Calculated properties

formula	symmetry	method	formation energy per atom [eV atom⁻¹]
ZrMnCu4	No. 216	DFT-r2SCAN	-0.1
YRhCu4	Cmmm	DFT-r2SCAN	-0.3
KFe(CO3)(PO4)	No. 4	r2SCAN+U	-1.9
Y2ScZrO	P4/mmm	DFT-r2SCAN	-1.2
RbZnInI4	No. 11	r2SCAN+rVV10	-0.9
CsMo6Se7	No. 148	DFT-r2SCAN	-0.8
CaScPt2	No. 123	DFT-r2SCAN	-1.2
AgZn3(CO3)4	C2	DFT-r2SCAN	-1.4